Compound & Symmetry & Method & net magnetization [μB/atom] \\
\hline
RaSr2TeO6 & R3m & DFT (r2SCAN) & 0.0 \\
KMnO2 & P21/m & hybrid DFT (HSE06) & 0.0 \\